Simulation summary

According to HSE06 + SOC, CB electrons in cesium cadmium hydride Cs₃CdH₅ (space group I4/mcm) has a 300 K Seebeck coefficient when doped to 1e+18 carriers per cubic centimeter of -572 μV/K, a 300 K Seebeck coefficient when doped to 1e+19 carriers per cubic centimeter of -374 μV/K, a 300 K Seebeck coefficient when doped to 1e+20 carriers per cubic centimeter of -183 μV/K and a 300 K Seebeck coefficient when doped to 1e+21 carriers per cubic centimeter of -51 μV/K.
According to r2SCAN + SOC, holes in the valence band of intermetallic K₂Mg₅Sn₃ (space group I4/mmm) (remark: The undoped crystal's own electrons and holes change the coefficient by 10 μV/K or more up to 10²¹ per cm³ at 300 K, up to 10²¹ at 600 K and up to 10²¹ at 900 K, and the second set's often at heavier doping and lower temperature too. Those values, of which some even have their sign reversed, hang on the overlap, and on giving electrons and holes the same relaxation time. r2SCAN can close a real gap. HSE06 gives these bands no gap) has a 300 K Seebeck coefficient when doped to 1e+18 carriers per cubic centimeter of 0 μV/K.
According to HSE06 + SOC, electrons in Ge3As2Te6 (space group R3m) has a 300 K Seebeck coefficient when doped to 1e+18 carriers per cubic centimeter of 46 μV/K, a 300 K Seebeck coefficient when doped to 1e+19 carriers per cubic centimeter of 45 μV/K, a 300 K Seebeck coefficient when doped to 1e+20 carriers per cubic centimeter of 19 μV/K and a 300 K Seebeck coefficient when doped to 1e+21 carriers per cubic centimeter of -16 μV/K.
At the HSE06 + SOC level, CB electrons in NaBC₆H₃F₅ (space group P2₁) shows a 300 K Seebeck coefficient when doped to 1e+21 carriers per cubic centimeter of -11 μV/K.
According to HSE06 + SOC, holes in the valence band of elpasolite-type (NH₄)₂NaInF₆ (remark: The holes are so heavy that they may hop rather than move in bands, which the calculation assumes) has a 300 K Seebeck coefficient when doped to 1e+18 carriers per cubic centimeter of 878 μV/K, a 300 K Seebeck coefficient when doped to 1e+19 carriers per cubic centimeter of 680 μV/K, a 300 K Seebeck coefficient when doped to 1e+20 carriers per cubic centimeter of 481 μV/K and a 300 K Seebeck coefficient when doped to 1e+21 carriers per cubic centimeter of 285 μV/K.
According to HSE06 + SOC, holes in the valence band of SrCa₂PN (space group P4/mmm) has a 300 K Seebeck coefficient when doped to 1e+18 carriers per cubic centimeter of 364 μV/K, a 300 K Seebeck coefficient when doped to 1e+19 carriers per cubic centimeter of 182 μV/K, a 300 K Seebeck coefficient when doped to 1e+20 carriers per cubic centimeter of 81 μV/K and a 300 K Seebeck coefficient when doped to 1e+21 carriers per cubic centimeter of 31 μV/K.
At the HSE06 + SOC level, holes in the valence band of intermetallic Zr₂FePdBi₂ (space group I-42d) shows a 300 K Seebeck coefficient when doped to 1e+18 carriers per cubic centimeter of 656 μV/K, a 300 K Seebeck coefficient when doped to 1e+19 carriers per cubic centimeter of 458 μV/K, a 300 K Seebeck coefficient when doped to 1e+20 carriers per cubic centimeter of 265 μV/K and a 300 K Seebeck coefficient when doped to 1e+21 carriers per cubic centimeter of 106 μV/K.
According to HSE06 + SOC, holes in Mg15ZnO16 (space group P4/mmm) has a 300 K Seebeck coefficient when doped to 1e+18 carriers per cubic centimeter of 686 μV/K, a 300 K Seebeck coefficient when doped to 1e+19 carriers per cubic centimeter of 488 μV/K, a 300 K Seebeck coefficient when doped to 1e+20 carriers per cubic centimeter of 294 μV/K and a 300 K Seebeck coefficient when doped to 1e+21 carriers per cubic centimeter of 135 μV/K.
According to HSE06 + SOC, holes in the valence band of NaB₃H₈ (space group Pmn2₁) has a 300 K Seebeck coefficient when doped to 1e+18 carriers per cubic centimeter of 680 μV/K, a 300 K Seebeck coefficient when doped to 1e+19 carriers per cubic centimeter of 482 μV/K, a 300 K Seebeck coefficient when doped to 1e+20 carriers per cubic centimeter of 285 μV/K and a 300 K Seebeck coefficient when doped to 1e+21 carriers per cubic centimeter of 104 μV/K.
According to HSE06 + SOC, CB electrons in calcium magnesium telluride CaMgTe₂ (space group R-3m) has a 300 K Seebeck coefficient when doped to 1e+18 carriers per cubic centimeter of -452 μV/K, a 300 K Seebeck coefficient when doped to 1e+19 carriers per cubic centimeter of -259 μV/K, a 300 K Seebeck coefficient when doped to 1e+20 carriers per cubic centimeter of -104 μV/K and a 300 K Seebeck coefficient when doped to 1e+21 carriers per cubic centimeter of -47 μV/K.
At the r2SCAN + SOC level, CB electrons in BaNb₂O₃(PO₄)₂ (space group R-3c) shows a 300 K Seebeck coefficient when doped to 1e+18 carriers per cubic centimeter of -742 μV/K, a 300 K Seebeck coefficient when doped to 1e+19 carriers per cubic centimeter of -545 μV/K, a 300 K Seebeck coefficient when doped to 1e+20 carriers per cubic centimeter of -352 μV/K and a 300 K Seebeck coefficient when doped to 1e+21 carriers per cubic centimeter of -177 μV/K.
At the HSE06 + SOC level, CB electrons in Ge₂TeSe (space group R-3m) shows a 300 K Seebeck coefficient when doped to 1e+18 carriers per cubic centimeter of -405 μV/K, a 300 K Seebeck coefficient when doped to 1e+19 carriers per cubic centimeter of -238 μV/K, a 300 K Seebeck coefficient when doped to 1e+20 carriers per cubic centimeter of -142 μV/K and a 300 K Seebeck coefficient when doped to 1e+21 carriers per cubic centimeter of -82 μV/K.
At the r2SCAN + SOC level, CB electrons in silver gold aluminum oxide AgAuAl₂O₄ (space group P-6m2) (remark: The undoped crystal's own electrons and holes change the coefficient by 10 μV/K or more up to 10¹⁸ per cm³ at 600 K and up to 10¹⁹ at 900 K, and the second set's often at heavier doping and lower temperature too. Those values hang on the gap, and on giving electrons and holes the same relaxation time. r2SCAN usually makes a gap too narrow. HSE06 gives these bands a gap of 1.36 eV) shows a 300 K Seebeck coefficient when doped to 1e+21 carriers per cubic centimeter of -25 μV/K.
At the HSE06 + SOC level, holes in the valence band of Bi₃AsTe₆ (space group R3m) shows a 300 K Seebeck coefficient when doped to 1e+21 carriers per cubic centimeter of 25 μV/K.
At the r2SCAN + SOC level, holes in Ca2InN (space group Cmcm) (remark: The undoped crystal's own electrons and holes change the coefficient by 10 μV/K or more up to 10²¹ per cm³ at 300 K, up to 10²¹ at 600 K and up to 10²¹ at 900 K, and the second set's often at heavier doping and lower temperature too. Those values hang on the overlap, and on giving electrons and holes the same relaxation time. r2SCAN can close a real gap. HSE06 gives these bands no gap) shows a 300 K Seebeck coefficient when doped to 1e+21 carriers per cubic centimeter of 7 μV/K.
At the r2SCAN + SOC level, holes in Sc2Pt3Si2 (space group Pbam) (remark: The undoped crystal's own electrons and holes change the coefficient by 10 μV/K or more up to 10²¹ per cm³ at 300 K, up to 10²¹ at 600 K and up to 10²¹ at 900 K, and the second set's often at heavier doping and lower temperature too. Those values hang on the overlap, and on giving electrons and holes the same relaxation time. HSE06 gives these bands no gap) shows a 300 K Seebeck coefficient when doped to 1e+18 carriers per cubic centimeter of 9 μV/K, a 300 K Seebeck coefficient when doped to 1e+19 carriers per cubic centimeter of 9 μV/K, a 300 K Seebeck coefficient when doped to 1e+20 carriers per cubic centimeter of 9 μV/K and a 300 K Seebeck coefficient when doped to 1e+21 carriers per cubic centimeter of 8 μV/K.
According to HSE06 + SOC, holes in the valence band of barium calcium bismuth selenide Ba₂Ca₂Bi₂Se (space group I4/mmm) has a 300 K Seebeck coefficient when doped to 1e+21 carriers per cubic centimeter of 9 μV/K.
According to HSE06 + SOC, CB electrons in rubidium arsenide Rb₂As₃ (space group Fmmm) has a 300 K Seebeck coefficient when doped to 1e+18 carriers per cubic centimeter of -563 μV/K, a 300 K Seebeck coefficient when doped to 1e+19 carriers per cubic centimeter of -368 μV/K, a 300 K Seebeck coefficient when doped to 1e+20 carriers per cubic centimeter of -196 μV/K and a 300 K Seebeck coefficient when doped to 1e+21 carriers per cubic centimeter of -101 μV/K.
According to HSE06 + SOC, electrons in Ca4SiN4 (space group P21/c) has a 300 K Seebeck coefficient when doped to 1e+21 carriers per cubic centimeter of -18 μV/K.
According to r2SCAN + SOC, electrons in BaMg5Si3 (space group Cmcm) (remark: The undoped crystal's own electrons and holes change the coefficient by 10 μV/K or more up to 10¹⁹ per cm³ at 300 K, up to 10²⁰ at 600 K and up to 10²⁰ at 900 K, and the second set's often at heavier doping and lower temperature too. Those values, of which some even have their sign reversed, hang on the overlap, and on giving electrons and holes the same relaxation time. r2SCAN can close a real gap. HSE06 gives these bands a gap of 0.07 eV) has a 300 K Seebeck coefficient when doped to 1e+21 carriers per cubic centimeter of -28 μV/K.
According to HSE06 + SOC, holes in the valence band of ruthenium aluminum boride Ru₄Al₃B₂ (space group P4/mmm) has a 300 K Seebeck coefficient when doped to 1e+21 carriers per cubic centimeter of 1 μV/K.